DFT results

Formula	System	Method	Remark	Isotropic 95Mo hyperfine splitting constant of the atom bearing the most spin density, in the 0 charge state [MHz]
H interstitial near the amorphous SiO2/monolayer MoS2 interface	0.4 Å into the monolayer MoS2 from interface 1, bonded to 1 O at charge +1, bonded to 1 S at charge -1	HSE06+D3(BJ)	one site in one model; this method missed its lab check	39.2